| Compound | Case | Functional | Remark | net Ni growth per cycle at 100 °C [atoms/nm²] | net Ni growth per cycle at 200 °C [atoms/nm²] |
|---|---|---|---|---|---|
| thermal atomic layer deposition of nickel on Ni(111) from allyl(cyclopentadienyl)nickel and then H2O | doses: 10 Pa for 2 s then 100 Pa for 10 s, with 5 s purges | a mean-field microkinetic model on optB88-vdW//rev-vdW-DF2 (worse than guessing on published processes) | this model missed its lab check; the model has no sink for the precursor's carbon, so any that stays limits growth; no growth of Ni, with solid C favoured; that may be false, as this functional puts deposition too far uphill | 0.00 | 0.00 |